Calculated properties

At the r2SCAN+rVV10 level, the reaction Si-O + CH3OH → Si-OCH3 + H-O of one molecule with one Si-O bond in Zn2SiO4 glass (at one 1.66 Å bond picked for a low transition state and for a low product, with the attacked Si bonded to 4 O, and the leaving O to 1 Si and 2 Zn at angles of 125° and 130° to the bond) (remark: a learned potential made the glass; other bonds change too) shows a zero-point correction to the energy of the molecule beside the bond before it reacts (relative to the free gas and the empty glass) of 0.06 eV.

According to r2SCAN+rVV10, the reaction Zn-O + H2O → Zn-OH + H-O of one molecule with one Zn-O bond in ZnSnO3 glass (at one 1.99 Å bond picked as typical, with the attacked Zn bonded to 4 O, and the leaving O to 4 Zn at angles of 90°, 109° and 113° to the bond) (remark: a learned potential made the glass; other bonds change too; the energy may include a settling of the glass) has a zero-point correction to the energy of the molecule beside the bond before it reacts (relative to the free gas and the empty glass) of 0.12 eV.